Simulation summary

Compound; Space group; Case; Method; Remark; Surface energy [J/m²]
Sr5O4; I4/m; (100) surface, 8.2 Å film; r2SCAN; -; 0.6
Nb3MoRu (010) surface; Cmcm; d_slab = 16.1 Å; r2SCAN+SOC; -; 3.0
CsPbTlBr6 (11-20) surface; P312; d_slab = 15.1 Å; PBEsol+D3(BJ); doubtful: it includes the strain energy of another functional's geometry; 0.2
BaCa3Ge2 (110) surface; Pmc2_1; d_slab = 8.6 Å; PBEsol; -; 0.7
SrZrPdTe3 (010) surface; P2_1/m; d_slab = 6.2 Å; BEEF-vdW; doubtful: it includes the strain energy of another functional's geometry; 0.7
Cd4HgSe2Te3 (010) surface; R3m; d_slab = 4.5 Å; HSEsol; doubtful: it includes the strain energy of another functional's geometry; 0.2
Sr3Bi2O (110) surface; Cmcm; d_slab = 7.5 Å; r2SCAN+D3(BJ); -; 0.8
Mo2C (010) surface; Pnnm; d_slab = 7.8 Å; HISS+SOC; doubtful: it includes the strain energy of another functional's geometry; 3.4
YRhSb (110) surface; F-43m; d_slab = 4.6 Å; PET-OMat-S (machine-learned potential); -; 0.9
plattnerite (PbO2); -; (110) facet, d_slab = 7.1 Å; r2SCAN; -; 0.8
RbIO2F2 (100) surface; Pca2_1; d_slab = 12.7 Å; r2SCAN; -; 0.2
ScO (11-20) surface; R-3m; d_slab = 8.2 Å; MACE-MPA-0+D3(BJ) (machine-learned potential); -; 1.1